{"formula": "hexagonal La2O3", "sg": "P-3m1", "case": "Hf on La's site next to a vacancy of La, charge +1, spin 1/2, about C1 symmetry, nucleus: La with 7 O at 2.28 to 2.80 Å, 4.0 Å from the atom with the most spin", "xc": "HSE", "remark": "a lower, rearranged state exists; the isotropic part lacks core polarization", "¹³⁹La isotropic hyperfine coupling constant [MHz]": -3.61, "axial component T of the ¹³⁹La A-tensor (A∥ = a_iso + 2T) [MHz]": 0.91}